{"formula": "Ga2InBN4", "sg": "P3m1, no. 156", "case": "at 12 GPa", "xc": "DFT (r2SCAN)", "reciprocal of the direction-averaged inverse hole effective mass [m0]": 0.586}
{"formula": "alpha-aluminum(III) oxide", "sg": "R-3c, no. 167", "case": "-3.6% biaxial strain in the (0001) plane", "xc": "DFT-LDA", "reciprocal of the direction-averaged inverse hole effective mass [m0]": 1.132, "strain energy per atom [meV/atom]": 43.75, "direction-averaged in-plane stress σip (positive for tension) [GPa]": -24.05}
{"formula": "Sn2Ge2SSe3", "sg": "Pm, no. 6", "case": "+3% biaxial strain in the (001) plane, other dimensions held", "xc": "rVV10", "reciprocal of the direction-averaged inverse hole effective mass [m0]": 0.798, "strain energy per atom [meV/atom]": 11.30, "direction-averaged in-plane stress σip (positive for tension) [GPa]": 2.114}
{"formula": "HfGeSi2O8", "sg": "I-4m2", "case": "+2% biaxial strain in the (110) plane", "xc": "MS2", "reciprocal of the direction-averaged inverse hole effective mass [m0]": 1.884}
{"formula": "PbSrHf2O6 (lead strontium hafnium oxide)", "sg": "I-42m, no. 121", "xc": "revPBE", "remark": "doubtful", "reciprocal of the direction-averaged inverse hole effective mass [m0]": 1.971}
{"formula": "tetragonal strontium magnesium tungstate", "xc": "mBJ", "remark": "doubtful", "reciprocal of the direction-averaged inverse hole effective mass [m0]": 2.224}
{"formula": "Mo3WSe6Te2", "sg": "P3m1, no. 156", "case": "+1% uniaxial strain along [1-100]", "xc": "rev-vdW-DF2", "reciprocal of the direction-averaged inverse hole effective mass [m0]": 1.190, "strain energy per atom [meV/atom]": 0.973, "uniaxial stress (tension positive) [GPa]": 1.509}
{"formula": "ZrSn3S8 (zirconium tin sulfide)", "case": "sheet, +1.5% uniaxial strain in its plane, at right angles to a shortest lattice vector", "xc": "DFT (PBE)", "reciprocal of the direction-averaged inverse hole effective mass [m0]": 0.376, "strain energy per atom [meV/atom]": 1.351, "2D uniaxial stress σ (positive in tension) [N/m]": 0.848}